{"compound": "orthorhombic Ba5Pd4Cu4 (010)", "space_group": "Immm", "method": "r²SCAN+rVV10", "surface formation energy [J/m²]": 0.42}
{"compound": "ScNiZn", "space_group": "Cmcm", "method": "r²SCAN", "enthalpy of formation [eV atom⁻¹]": -0.48}
{"compound": "rhombohedral Li6Hf2Zr5TiNi8In6Pb2", "space_group": "R3m", "method": "HSE", "V/N [Å³ per atom]": 16.2}
{"compound": "orthorhombic vanadium monoxide", "space_group": "Pmmn", "system": "temperature: 300, mass of: O, mass: 4.0", "method": "Boltzmann equation in r²SCAN+U, with O's mass set to 4", "remark": "without scattering by spins", "lattice thermal conductivity along the b axis at room temperature (BTE, r2SCAN+U) with the atomic mass of one element modified [W/(m·K)]": 121.36, "lattice thermal conductivity along the c axis at room temperature (BTE, r2SCAN+U, one element's mass altered) [W/(m·K)]": 92.04}
{"compound": "cubic SrHoNiH5", "space_group": "P213", "method": "r²SCAN", "V/N [Å³ per atom]": 12.1}
{"compound": "hexagonal Ta3N2", "space_group": "P63/mmc", "method": "r²SCAN+rVV10", "hyperbolic window width ΔE [eV]": 0.33, "metric chroma (C*)": 6, "lightness L*": 75, "a* value": 3, "b* (yellowness/blueness)": 6, "smallest principal plasma frequency ħω_p [eV]": 1.14}
{"compound": "monoclinic Ag2CdGeTe4", "space_group": "Pc", "method": "phonons at Γ and the response to a field (r²SCAN)", "static permittivity entered in the AMSET transport calculation": 12.5, "effective polar optical phonon energy ħω_po [meV]": 17}
{"compound": "hexagonal LaTiRuO6", "space_group": "P6322", "method": "r²SCAN+U", "enthalpy of formation [eV atom⁻¹]": -2.70}
{"compound": "Li2PdAg", "space_group": "Fm-3m", "system": "(111) surface", "method": "r²SCAN", "surface formation energy [J/m²]": 0.94}
{"compound": "rhombohedral ZnInAsTe", "space_group": "R3m", "method": "r²SCAN+rVV10", "enthalpy of formation [eV atom⁻¹]": -0.44}
{"compound": "OI-titanium dioxide", "space_group": "Pbca", "method": "HSE06, on the structure from r²SCAN", "high-frequency dielectric constant (HSE06)": 6.54, "expt.": "TiO2 (rutile, P42/mnm): electronic permittivity = 7.37 (weighted mean over directions)"}
{"compound": "Mg2Zn2N2IBr", "space_group": "Pbca", "method": "r²SCAN+rVV10", "bulk modulus B0 [GPa]": 55}
{"compound": "KNaMg2F6", "space_group": "Fm-3m", "method": "r²SCAN+rVV10", "ρ [g/cm3]": 3.10, "energy above the convex hull of competing phases [meV per atom]": 31, "cohesive energy (E_coh) [eV atom⁻¹]": 4.66}
{"compound": "orthorhombic RbWSbO6", "space_group": "Ima2", "method": "r²SCAN", "shear elastic modulus [GPa]": 73, "Young's modulus E [GPa]": 178}
{"compound": "tetragonal Cu9Be5AuSi5S20", "space_group": "I-4", "method": "r²SCAN", "shear elastic modulus [GPa]": 45, "Young's modulus E [GPa]": 116}
{"compound": "Tl3MoF6", "space_group": "R-3", "method": "r²SCAN+U", "ρ [g/cm3]": 7.12, "energy above the convex hull of competing phases [meV per atom]": -7}